According to DFT-r2SCAN, Rh4PtZn2Ga in P4/mmm has an imaginary part of the dielectric constant due to interband transitions at 3 eV of 13 and an imaginary part of the dielectric constant due to interband transitions at 5 eV of 5.1.

At the r2SCAN+rVV10 level, Y4SiBiSe2 in P2/m shows an energy width ΔE of the hyperbolic window of 0.03 eV and an average interband ε₂ between 800 and 2500 nm of 3.2.

At the DFT-r2SCAN level, IrVSi in P-6m2 shows a mean atomic volume of 13.6 A^3/atom.

According to r2SCAN+U shifted to the HSE06 gap, FeLiRb2Cl6 in Fm-3m has a threshold energy for direct absorption of 10 per micrometer of 3.39 eV, a direct absorption coefficient at 589 nm of 0.00 per μm and a maximum theoretical PV efficiency for a 0.5-micrometer-thick absorber (direct absorption only) of 3.3 %.

At the DFT-r2SCAN level, ZnMg2La3 in P4/mmm shows a λ at the reflectance dip of 540 nm and a minimum reflectance of the dip of 58 %.

At the r2SCAN+rVV10 level, C8H7FO3 in C2 shows an incompressibility of 17 GPa.

According to DFT-r2SCAN, Mg8Sn2Bi in C2/m has an electric field gradient Vzz at Sn of -6.94 ×10²¹ V/m², a tin electric field gradient (EFG) asymmetry parameter of 0.85, an electric field gradient Vzz at Bi of 23.3 ×10²¹ V/m², a bismuth electric field gradient (EFG) asymmetry parameter of 0.03, an absolute value of eQV_zz/h at the bismuth nucleus of 238 MHz and a Bi NQR frequency ν_NQR (highest line) of 39.6 MHz.

According to DFT-r2SCAN, Zr2AuAl in Pmmm has a Zr 4d orbital occupancy per atom of 3.2, an occupied Zr 4d band centre relative to EF of -1.87 eV, an Au 5d orbital occupancy per atom of 9.5, an occupied Au 5d band centre relative to EF of -5.16 eV, an Al 3p orbital occupancy per atom of 2.4 and an occupied Al 3p band centre relative to EF of -2.62 eV.

At the DFT-r2SCAN level, Ga(IO3)3 in P63 shows an incompressibility of 37 GPa.

According to DFT-r2SCAN, Sn3Pd5 in Cmmm has a free-carrier plasma frequency of 5.53 eV, a Fermi-surface rms average of vF of 7.70 ×10⁵ m/s, a ρλ of 12.9 ×10⁻¹⁶ Ω m², a minimum plasma frequency of 4.83 eV, a max. plasma freq. of 6.41 eV and an electrical resistivity times electron mean free path (ρ·λ) for transport along the best axis of 9.72 ×10⁻¹⁶ Ω m².

At the DFT-r2SCAN level, Ir5Y11O28 in P1 shows a magnetization of 0.042 T and a spin polarisation at the Fermi level of -84 %.

At the DFT-r2SCAN level, La4Ca3O9 in R3 shows a ∂Eg/∂p of 32.3 meV/GPa, a calculated hydrostatic deformation potential of the gap (dE_g/dlnV) of -3.12 eV, a calculated dE_g^dir/d ln V of -3.12 eV and a modulus of hydrostatic compression of 96.6 GPa.

According to DFT-r2SCAN, Ba4Mg in I4/mmm has an average net Bader charge per Ba atom of 0.32 e and an average net Bader charge per Mg atom of -1.28 e.

According to DFT-r2SCAN, CuPt2Sc in Pmmm has a CIELAB lightness of 79, an a* value of 1, a b* coordinate in CIELAB colour space of 6 and a colour coordinate C* (CIELAB) of 6.

According to DFT-r2SCAN, Y2Pt3AgGa4 in P-4m2 has a shear modulus G of 29.4 GPa, an E-modulus of 82.0 GPa, a Poisson's coefficient ν of 0.39, a density ρ of 10.2 g/cm^3, a modulus of hydrostatic compression of 127 GPa and an elastic anisotropy (universal index) of 0.32.

According to DFT-r2SCAN, Ir3Co3Nb2 in Pmmm has an electric field gradient Vzz at Nb of -2.01 ×10²¹ V/m², a niobium electric field gradient (EFG) asymmetry parameter of 0.92, an absolute value of eQV_zz/h at the niobium nucleus of 15.6 MHz and a Nb NQR frequency ν_NQR (highest line) of 2.41 MHz.